| compound | symmetry | system | theory | remark | result |
|---|---|---|---|---|---|
| (11-20)-oriented B2 C2 Hf1 Sr1 surface | P-3m1 | 5.9 Å thick | PBEsol | - | vacuum work function 2.6 eV |
| (100)-oriented Al2 Au2 Y1 surface | I4/mmm | 8.2 Å thick | r2SCAN+D3(BJ) | - | vacuum work function 4.3 eV |
| Hf2TaS3Te3 | Cm | sheet, 1 layer | HSE03 | doubtful | vacuum work function 4.7 eV |
| Al1 Fe5 Mn2 | I4/mmm | - | PBEsol | - | length of lattice vector a 3.864 angstrom; cell length c 11.61 angstrom; ρ 7.971 g/cc; avg. NN distance rNN 2.389 angstrom; minimum atomic pair distance r_min 2.367 angstrom |